formula & theory & valence band offset ΔEv (positive if lower in the substrate) [eV] & conduction band offset ΔEc (positive if lower in the substrate) [eV] \\
\hline
I-42d CuAlS2(110) on Cc Cu2SiSe3(010) & r2SCAN+rVV10 with HSE06 band edges & -1.15 & 0.572 \\
La2Si2O7(100) [P2_1/c]/BaTe2(100) [I4/mcm] heterostructure & r2SCAN+rVV10 with HSE06 band edges & -2.71 & 3.16 \\